[r2SCAN] (010)-oriented NiAgCu2Al6 surface in Cm, film 8.2 angstroms in thickness: N(E) within ~0.2 eV of E_F = 0.256 states/eV per atom
[optB88-vdW] PdPtIn2 in P4/mmm: volume = 18.4 Å3/atom
[MACE-MPA-0 (machine-learned potential)] (100)-oriented MgNiSn2 surface in Cmmm, film 6.9 angstroms in thickness: surface energy per unit area = 0.69 J/m2
[r2SCAN] ordered Hf0.5Zr1.5N in P-3m1, neutral hafnium monovacancy (V(Hf)), 36-atom supercell: average outward breathing displacement of the defect's nearest neighbours = 0.162 Å, maximum change in position of a host atom = 0.163 Å